Task: estimate the r2SCAN+rVV10 result for TlPaOBr4 in C2/m.
Answer: exfoliation energy 13.3 meV/Å², exfoliation energy 63 meV/atom and layer ionisation energy 7.47 eV